Calculated properties

Q: What does PBEsol give for monoclinic Al8N4P2SbAs [Pm] (remark: doubtful: the cell and its end members may not have kept one structure)?
A: The energy of mixing ΔE_mix (reference states: Al4N2PAs and Al4N2PSb, both in space group R3m) is 47.20 meV/atom.